Calculated properties

formula	space group	case	method	remark	result	lab value
Sn2ZnTe3	P-3m1	-	DFT (PBEsol)	doubtful	density of states within about 0.2 eV of the Fermi level 0.247 states/eV per atom	-
MoCrN$_2$	Pmm2	-	DFT (PBE)	-	density of states within about 0.2 eV of the Fermi level 0.654 states/eV per atom; mean Fermi velocity 3.380 10⁵ m/s	-
Mo$_3$ZrN$_4$	P-3m1	under +1.12% shear between [1-100] and [0001]	DFT (PBEsol)	-	density of states within about 0.2 eV of the Fermi level 0.381 states/eV per atom; energy relative to the unstrained cell 1.081 meV/atom; shear stress 2.999 GPa	-
B2 CoAl	Pm-3m	on the lattice of CoFe	r2SCAN+rVV10	-	density of states within about 0.2 eV of the Fermi level 0.427 states/eV per atom; mean Fermi velocity 3.297 10⁵ m/s; spin polarisation near the Fermi level 57.42 %; shear modulus (Hill average) 116.0 GPa; Young's modulus (Hill average) 288.6 GPa; elastic constant C11 283.5 GPa	unstrained CoAl (B2, Pm-3m): Young's modulus = 294 GPa
Pb$_2$AlCo$_2$	P-3m1	(0001) plane strained biaxially by +2%	DFT-LDA	-	density of states within about 0.2 eV of the Fermi level 0.849 states/eV per atom; energy relative to the unstrained cell 6.241 meV/atom; mean in-plane stress, positive in tension 2.914 GPa	-
manganese(II) selenide	P6$_3$/mmc	at the lattice parameters of NiSe	DFT (PBEsol)	-	density of states within about 0.2 eV of the Fermi level 1.121 states/eV per atom; mean Fermi velocity 2.461 10⁵ m/s; spin polarisation near the Fermi level -41.07 %; largest spin moment on one atom 2.606 μB	-
Sn$_2$N	I4$_1$/amd	-	DFT (PBEsol)	-	density of states within about 0.2 eV of the Fermi level 0.417 states/eV per atom	-
ZnNi	R-3m	-	vdW-DF-cx	-	density of states within about 0.2 eV of the Fermi level 0.763 states/eV per atom	-
strontium subnitride	R-3m	+1% axial strain along [0001] at fixed cross-section	DFT (PBEsol)	-	density of states within about 0.2 eV of the Fermi level 0.322 states/eV per atom; mean Fermi velocity 4.657 10⁵ m/s; energy relative to the unstrained cell 0.343 meV/atom; uniaxial stress, positive in tension 0.432 GPa	-
GeScGaS$_4$	I-4m2	-	DFT (PBEsol)	-	density of states within about 0.2 eV of the Fermi level 0.192 states/eV per atom	-
BiAu$_2$	P6$_3$/mmc	-	DFT (PBE)	-	density of states within about 0.2 eV of the Fermi level 0.377 states/eV per atom	-
SiPbN$_2$F$_2$	Cmmm	-	AM05	doubtful	density of states within about 0.2 eV of the Fermi level 0.414 states/eV per atom	-